Simulation summary

Cr₄OS₃Cl₄ [Pmm2] / rev-vdW-DF2 / energy of formation: -1.08 eV per atom
W3GeSi5 [Cm] / AM05 / energy of formation: -0.42 eV per atom
LaCoCuSi2 [I-4m2] / GGA-PBE (remark: doubtful: it includes the strain energy of another functional's geometry) / energy of formation: -0.57 eV per atom
BaSr2VO5 [I4/mcm] / PBE+U / energy of formation: -2.97 eV per atom
ZrSc₂As₂Se₂ [Pmmm] / GGA-PBE (remark: doubtful: it includes the strain energy of another functional's geometry) / energy of formation: -1.22 eV per atom
lithium rhenate(VII) [Fd-3m] / GGA-PBE / energy of formation: -1.85 eV per atom [expt.: LiReO4 (phase not stated): formation enthalpy = -1060.4 kJ/mol (298.15 K)]
osmium monosilicide [P6₃/mmc], wurtzite-type initial configuration / GGA-PBEsol / energy of formation: 0.45 eV per atom [expt.: OsSi (P213): formation enthalpy = -65.2 kJ/mol, or -0.338 eV/atom (298 K)]
zirconium disilicide [Fddd] / GGA-PBEsol (remark: doubtful: it includes the strain energy of another functional's geometry) / energy of formation: -0.66 eV per atom [expt.: ZrSi2 (Cmcm): formation enthalpy = -162 kJ/mol]